{"formula": "Pt4In3Sn", "sg": "I4/mmm", "xc": "DFT-HSE06", "ΔHf [eV/atom]": -0.51}
{"formula": "Au7Cu2", "sg": "P-31m", "xc": "DFT-HSE06", "remark": "doubtful: it includes the strain energy of another functional's geometry", "ΔHf [eV/atom]": -0.02}
{"formula": "Co2NiCuAl4", "sg": "Pmm2", "xc": "DFT-r2SCAN", "ΔHf [eV/atom]": -0.50}
{"formula": "Mn3CdTeO8", "sg": "Fdd2", "xc": "PBE+U", "ΔHf [eV/atom]": -1.64}